First-principles data

rhombohedral Sc2Cu3Ga (space group R-3m), Li replacing Ga, substitution level 1/4 | SG4 | DOS near EF (about ±0.4 eV) 0.826 states/eV per atom
Pt4Cu2Al9 (space group P3m1), neutral Pt vacancy (site 3 of 4), 45-atom cell | HSE12s | DOS near EF (about ±0.4 eV) 0.186 states/eV per atom
Cr3Si-type Nb3Al, Sc replacing Nb, substitution level 1/24 | PBEsol | DOS near EF (about ±0.4 eV) 1.189 states/eV per atom
Ti2AlC MAX phase (space group P63/mmc), Pb replacing Al, 12.5% Pb doping | PBEsol | DOS near EF (about ±0.4 eV) 0.366 states/eV per atom
B2 VRu (space group Pm-3m), Ca substituting for V, 6.25% Ca | TM | DOS near EF (about ±0.4 eV) 1.344 states/eV per atom
tetragonal Ni7As2Te (space group I4/mmm), Zn replacing Ni (12-fold site), 14.3% Zn doping | r²SCAN | DOS near EF (about ±0.4 eV) 0.692 states/eV per atom
rhombohedral La8P3NTe4 (space group R-3m) | PBEsol | DOS near EF (about ±0.4 eV) 0.397 states/eV per atom
Ca2AgGa3Ge4 (space group C222) | r²SCAN | DOS near EF (about ±0.4 eV) 0.273 states/eV per atom
orthorhombic Ca2Pd3Pt3Al4 (space group Cmmm) | LDA (remark: doubtful) | DOS near EF (about ±0.4 eV) 0.263 states/eV per atom
cubic Ba2MgRuO6 (space group Fm-3m), Mn replacing Ru, substitution level 1/4 | r²SCAN (remark: not the ground state) | DOS near EF (about ±0.4 eV) 0.408 states/eV per atom | spin polarization around the Fermi energy 74.34 % | total magnetic moment per cell 7 μ_B | maximum local spin moment 2.464 μ_B
Fe6NiGaN2 (space group Fm-3m), neutral Ni-on-Ga antisite, 40-atom cell | r²SCAN | DOS near EF (about ±0.4 eV) 0.766 states/eV per atom | spin polarization around the Fermi energy -71.74 % | total magnetic moment per cell 64.14 μ_B | maximum local spin moment 2.569 μ_B
trigonal In4N2PAs (space group P3m1), neutral N-on-P antisite, calculated in a cell of 32 atoms | HISS | DOS near EF (about ±0.4 eV) 0.065 states/eV per atom
tetragonal Mg3Pt12Ge (space group P4/mmm), Cd replacing Mg (site 1 of 2), substitution level 1/6 | LDA | DOS near EF (about ±0.4 eV) 0.713 states/eV per atom
triclinic Y2Pd3Pt3Si (space group P1) | SOGGA11 | DOS near EF (about ±0.4 eV) 0.311 states/eV per atom
rhombohedral La6Rh2CoAu (space group R3), neutral missing Rh atom (next to 1 Au and 6 La), calculated in a cell of 30 atoms | HSE06 | DOS near EF (about ±0.4 eV) 0.711 states/eV per atom
rhombohedral Pt4CuAl7 (space group R3m), neutral O interstitial defect, calculated in a cell of 48 atoms | HSE06 | DOS near EF (about ±0.4 eV) 0.320 states/eV per atom
rhombohedral Zr6BI12 (space group R-3), Nb replacing Zr, substitution level 1/12 | BEEF-vdW (remark: doubtful: the average over energy may be far from the value at the Fermi level itself, and can even change the other way) | DOS near EF (about ±0.4 eV) 0.242 states/eV per atom
trigonal ZrTiSi (space group P31m) | LAK | DOS near EF (about ±0.4 eV) 0.628 states/eV per atom
trigonal Co2BiO6 (space group P-31m), neutral Bi-on-Co antisite, calculated in a cell of 27 atoms | PBEsol | DOS near EF (about ±0.4 eV) 0.585 states/eV per atom | spin polarization around the Fermi energy -33.12 % | total magnetic moment per cell 3.407 μ_B | maximum local spin moment 0.537 μ_B
HfTaSnSe6 (space group Cm) | BEEF-vdW | DOS near EF (about ±0.4 eV) 0.300 states/eV per atom
monoclinic NbPtS4 (space group P2/m) | HLE17 | DOS near EF (about ±0.4 eV) 0.524 states/eV per atom
trigonal ScTiIr (space group P31m), neutral missing Ir atom (9-fold site), calculated in a cell of 27 atoms | PBEsol | DOS near EF (about ±0.4 eV) 1.125 states/eV per atom
Hf3Zr3C2N4 (space group P3m1) | r2SCAN+SOC | DOS near EF (about ±0.4 eV) 0.255 states/eV per atom
NbRh2Pd (space group P4/mmm), Au substituting for Pd, 1 in 8 | optPBE-vdW | DOS near EF (about ±0.4 eV) 0.673 states/eV per atom